{"formula": "tetragonal MnFeAl2 (100)", "sg": "#119", "case": "d_slab = 7.2 Å", "xc": "TASK", "work function [eV]": 4.2}
{"formula": "hexagonal Ti3In3Al2 (10-10)", "sg": "#189", "case": "d_slab = 6.4 Å", "xc": "AM05", "remark": "doubtful: it includes the strain energy of another functional's geometry", "surface formation energy [J/m2]": 1.6}
{"formula": "Pb3SeTe2", "sg": "P4/nmm", "xc": "SCAN+rVV10", "remark": "doubtful: it includes the strain energy of another functional's geometry", "heat of formation [eV atom⁻¹]": -0.4}
{"formula": "monoclinic BaAu3Si", "sg": "#12", "xc": "DFT (PBEsol)", "density of states within about 0.4 eV of the Fermi energy [states/eV per atom]": 0.415}
{"formula": "orthorhombic Hf2IrPd", "sg": "#63", "xc": "DFT (PBEsol)", "compression modulus [GPa]": 181}
{"formula": "tetragonal La2AgSn2", "sg": "#127", "xc": "PET-OMat-S (machine-learned potential)", "C44 [GPa]": 45.08, "Hill-averaged Poisson ratio": 0.277}
{"formula": "cubic NiAsS", "sg": "#198", "case": "neutral Va_{Ni} defect, 24 atoms per supercell, pure elements as reference", "xc": "MACE-MPA-0 (machine-learned potential)", "defect formation energy [eV]": 1.7}
{"formula": "DyOF", "sg": "R-3m", "xc": "hybrid DFT (HSE06)", "largest single-site spin moment (m_max) [μB]": 4.931}